Formula, Space group, System, Functional, Mean distance to the nearest neighbour [Å], Mean distance from the Pb site to its 4 nearest neighbours [Å]
PbGe2, I4_1/amd, on the lattice of SnGe2, r²SCAN, 2.535, 2.655